formula & symmetry & theory & Hill shear modulus [GPa] & E_Hill [GPa] & ν (Hill average) & speed of sound (longitudinal, polycrystalline) [km s⁻¹] & isotropic aggregate V_S [km s⁻¹] & θ_D from elastic constants [K] \\
\hline
TiHfGe2Si2 & C2 & PET-OMat-S (machine-learned potential) & 84.39 & 205.5 & 0.218 & 5.654 & 3.397 & 442.2 \\